Calculated properties

oxygen interstitial near the heterointerface of an amorphous HfO2 film on amorphous In2O3, 1.7 Å into the amorphous HfO2 from interface 2, bonded to 2 In + 1 O at charge +2, bonded to 2 Hf + 1 In at charge -2 | r2SCAN (remark: one site in one model; shallow levels aren't counted; includes a wider rearrangement of the stack; the defect moves or rebonds away from this site; its depth differs with its charge) | equilibrium charge state for E_F = E_VBM of a-In2O3: 2 e | most stable charge state when E_F lies at the CBM of a-In2O3: -2 e